Computed values

- a-InGaZnO4 (cooling rate 3 K/ps), O atom (neighbours Ga at 1.81 Å (which has 4 O), Zn at 2.01 Å (4 O), In at 2.13 Å (5 O); 2.88 Å from the defect) at an O vacancy (charge 0; the missing O was bonded to 1 In and 2 Ga; nearest metals Ga at 1.5 Å, Ga at 1.7 Å, In at 2.4 Å, In at 3.2 Å and Ga at 3.6 Å): DFT-r2SCAN (remark: not checked against measurements; a learned potential made the glass; with the core hole its sign may differ) O 1s XPS binding energy shift (initial-state approximation) referenced to the mean of all O sites in the defect-free film -0.09 eV, initial-state O 1s core-level binding energy shift relative to the same atom in the defect-free structure 0.24 eV